DFT results

Task: estimate the transition-state theory on rev-vdW-DF2//r2SCAN+rVV10 result for the reaction Ru(tmm)(CO)3 → Ru(tmm)(CO)2* + CO (Ru(tmm)(CO)3 = tricarbonyl(trimethylenemethane)ruthenium) at a full inhibitor layer of acetic acid (bound by AcOH + OH* → C2H3O2* + H2O; 6.7 per nm²), less one molecule per cell, on amorphous HfO2 with 6.7 OH/nm² (at a gas pressure of 10 Pa, in a 1.19 nm² simulation cell) (remark: not checked against measurements; a surface atom is drawn up, over an unknown barrier; from a constrained structure, not a true saddle; one patch of a glass that a learned potential made; the final products' energy is unknown; with estimated vibrations).
Answer: log10 of the net rate per site in s⁻¹ at 150 °C, ignoring competing reactions -51.8, log10 of the net rate per site in s⁻¹ at 250 °C, ignoring competing reactions -42.0 and log10 of the net rate per site in s⁻¹ at 350 °C, ignoring competing reactions -35.3

Task: estimate the transition-state theory on rev-vdW-DF2//r2SCAN+rVV10 result for the reaction AlMe3 → AlMe2* + Me* (AlMe3 = trimethylaluminium) at a full inhibitor layer of butanethiol (bound by BuSH → C4H9S* + ½ H2; 5.7 per nm²), less one molecule per cell, on clean (0001) facet of Ru (at a gas pressure of 10 Pa, in a 1.57 nm² simulation cell) (remark: not checked against measurements; from a constrained structure, not a true saddle; the product can fall back, so it assumes a further step that takes 1 s; the top may be a constrained point on the way into the layer; with estimated vibrations).
Answer: log10 of the net rate per site in s⁻¹ at 150 °C, ignoring competing reactions -3.0, log10 of the net rate per site in s⁻¹ at 250 °C, ignoring competing reactions -5.2 and log10 of the net rate per site in s⁻¹ at 350 °C, ignoring competing reactions -6.6

Task: estimate the transition-state theory on HSE06-D3(BJ)//r2SCAN+rVV10 result for the reaction [CH2O3S]H* + RuO4 → [CH2O3S]ORuO2(OH)* at a full inhibitor layer of methanesulfonic acid (bound by MeSO3H + OH* → CH3SO3* + H2O; 3.4 per nm²), less one molecule per cell, on amorphous SiO2 with 4.1 OH/nm² (at a gas pressure of 10 Pa, in a 1.45 nm² simulation cell) (remark: not checked against measurements; an unconfirmed saddle; one patch of a glass that a learned potential made; the slab has a lower form; with estimated vibrations).
Answer: log10 of the net rate per site in s⁻¹ at 150 °C, ignoring competing reactions -9.7, log10 of the net rate per site in s⁻¹ at 250 °C, ignoring competing reactions -7.8 and log10 of the net rate per site in s⁻¹ at 350 °C, ignoring competing reactions -6.5

Q: What does transition-state theory on r2SCAN+rVV10 give for the reaction [C2H5O]* + Ru(tmm)(CO)3 → [C2H5O]Ru(tmm)(CO)2* + CO (Ru(tmm)(CO)3 = tricarbonyl(trimethylenemethane)ruthenium) at a full inhibitor layer of ethanol (bound by EtOH + OH* → C2H5O* + H2O; 4.1 per nm²), less one molecule per cell, on amorphous TiO2 with 4.1 OH/nm² (at a gas pressure of 10 Pa, in a 1.46 nm² simulation cell) (remark: not checked against measurements; an unconfirmed saddle; one patch of a glass that a learned potential made; with estimated vibrations)?
A: The log10 of the net rate per site in s⁻¹ at 150 °C, ignoring competing reactions is -13.5, the log10 of the net rate per site in s⁻¹ at 250 °C, ignoring competing reactions is -11.2 and the log10 of the net rate per site in s⁻¹ at 350 °C, ignoring competing reactions is -9.5.

Task: estimate the transition-state theory on optB88-vdW//r2SCAN+rVV10 result for the reaction [C6H6N]* + Ru(dmbd)(CO)3 → [C6H6N]Ru(dmbd)(CO)2* + CO (Ru(dmbd)(CO)3 = tricarbonyl(2,3-dimethylbutadiene)ruthenium) at a full inhibitor layer of aniline (bound by aniline → C6H6N* + ½ H2; 4.5 per nm²), less one molecule per cell, on clean TiN(100) (at a gas pressure of 10 Pa, in a 1.78 nm² simulation cell) (remark: not checked against measurements; an unconfirmed saddle; with estimated vibrations).
Answer: log10 of the net rate per site in s⁻¹ at 150 °C, ignoring competing reactions -21.3, log10 of the net rate per site in s⁻¹ at 250 °C, ignoring competing reactions -17.8 and log10 of the net rate per site in s⁻¹ at 350 °C, ignoring competing reactions -15.3

Task: estimate the transition-state theory on r2SCAN+rVV10 result for the reaction [C4H9S]* + GaMe3 → Me* + [C4H9S]GaMe2 (GaMe3 = trimethylgallium) at a full inhibitor layer of butanethiol (bound by BuSH → C4H9S* + ½ H2; 5.9 per nm²) on clean (110) facet of Mo (at a gas pressure of 10 Pa, in a 1.54 nm² simulation cell) (remark: not checked against measurements; a higher saddle may lie on the way; from a constrained structure, not a true saddle; other bonds change too; with estimated vibrations).
Answer: log10 of the net rate per site in s⁻¹ at 150 °C, ignoring competing reactions -27.9, log10 of the net rate per site in s⁻¹ at 250 °C, ignoring competing reactions -22.2 and log10 of the net rate per site in s⁻¹ at 350 °C, ignoring competing reactions -18.7

Task: estimate the transition-state theory on r2SCAN+rVV10 result for the reaction [C4H8O]H* + Ru(EtCp)2 → [C4H8O]Ru(EtCp)* + EtCpH (Ru(EtCp)2 = bis(ethylcyclopentadienyl)ruthenium) at a full inhibitor layer of butanal (bound by butanal + H* → C4H9O*; 3.0 per nm²) on hydroxylated monoclinic ZrO2(-111), with 4.5 bridging OH per nm² (1.33 nm² cell, gas at 10 Pa) (remark: not checked against measurements; from a constrained structure, not a true saddle; the separated products may be too high; with estimated vibrations).
Answer: log10 of the net rate per site in s⁻¹ at 150 °C, ignoring competing reactions -17.9, log10 of the net rate per site in s⁻¹ at 250 °C, ignoring competing reactions -14.8 and log10 of the net rate per site in s⁻¹ at 350 °C, ignoring competing reactions -12.7

Q: What does transition-state theory on optB88-vdW//r2SCAN+rVV10 give for the reaction [CH3S]* + MoO2Cl2 → Cl* + [CH3S]MoO2Cl at a full inhibitor layer of methanethiol (bound by MeSH + OH* → CH3S* + H2O; 4.5 per nm²), less one molecule per cell, on amorphous Al2O3 with 7.2 OH/nm² (at a gas pressure of 10 Pa, in a 1.11 nm² simulation cell) (remark: not checked against measurements; one patch of a glass that a learned potential made; the slab has a lower form; with estimated vibrations)?
A: The log10 of the net rate per site in s⁻¹ at 250 °C, ignoring competing reactions is 1.6, the log10 of the net rate per site in s⁻¹ at 400 °C, ignoring competing reactions is 0.9 and the log10 of the net rate per site in s⁻¹ at 550 °C, ignoring competing reactions is 0.5.

Task: estimate the transition-state theory on HSE06-D3(BJ)//r2SCAN+rVV10 result for the reaction Mo(CO)6 → Mo(CO)5* + CO at a full inhibitor layer of CF3COOH (bound by CF3COOH + NH2* → C2O2F3* + NH3; 3.4 per nm²) on a-Si3N4 with 4.3 NH2/nm² and 4.3 NH/nm² (at a gas pressure of 10 Pa, in a 1.16 nm² simulation cell) (remark: not checked against measurements; from a constrained structure, not a true saddle; its edge-sharing tetrahedra may be unusually reactive; one patch of a glass that a learned potential made; the slab has a lower form; with estimated vibrations).
Answer: log10 of the net rate per site in s⁻¹ at 150 °C, ignoring competing reactions -19.1, log10 of the net rate per site in s⁻¹ at 250 °C, ignoring competing reactions -15.5 and log10 of the net rate per site in s⁻¹ at 350 °C, ignoring competing reactions -13.1

Q: What does transition-state theory on rev-vdW-DF2//r2SCAN+rVV10 give for the reaction HfCp(NMe2)3 → C11H22HfN3* + H* (by C-H scission; HfCp(NMe2)3 = (cyclopentadienyl)tris(dimethylamido)hafnium) at a full inhibitor layer of 1,3-dimethylimidazol-2-ylidene (bound by IMe → C5H7N2* + ½ H2; 3.4 per nm²), less one molecule per cell, on bare W(110) (1.48 nm² cell, gas at 10 Pa) (remark: not checked against measurements; assumes that the H is carried off; its electronic state is in doubt; with estimated vibrations)?
A: The log10 of the net rate per site in s⁻¹ at 150 °C, ignoring competing reactions is -0.9, the log10 of the net rate per site in s⁻¹ at 250 °C, ignoring competing reactions is -2.1 and the log10 of the net rate per site in s⁻¹ at 350 °C, ignoring competing reactions is -2.9.

Task: estimate the transition-state theory on optB88-vdW//r2SCAN+rVV10 result for the reaction Hf(NEtMe)4 → C12H31HfN4* + H* (by C-H scission; Hf(NEtMe)4 = tetrakis(ethylmethylamido)hafnium) at a full inhibitor layer of butanethiol (bound by BuSH → C4H9S* + ½ H2; 6.1 per nm²) on bare Cu(111) (1.48 nm² cell, gas at 10 Pa) (remark: not checked against measurements; a surface atom is drawn up, over an unknown barrier; from a constrained structure, not a true saddle; the final products' energy is unknown; with estimated vibrations).
Answer: log10 of the net rate per site in s⁻¹ at 150 °C, ignoring competing reactions -30.4, log10 of the net rate per site in s⁻¹ at 250 °C, ignoring competing reactions -25.4 and log10 of the net rate per site in s⁻¹ at 350 °C, ignoring competing reactions -22.0